Within DFT (PBEsol), neutral interstitial Sr in SrCoSeO₆ (P312, No. 149) (calculated in a cell of 27 atoms) is found to have a density of states within about 0.4 eV of the Fermi level of 0.406 states/eV per atom, a spin polarisation near the Fermi level of -28.93 %, a net spin moment of the cell of 0.991 μB and a largest spin moment on one atom of 0.519 μB.

TiTa₂Nb₆ (C2/m, No. 12) was studied in HSE06 hybrid DFT, where its density of states within about 0.4 eV of the Fermi level equals 1.123 states/eV per atom.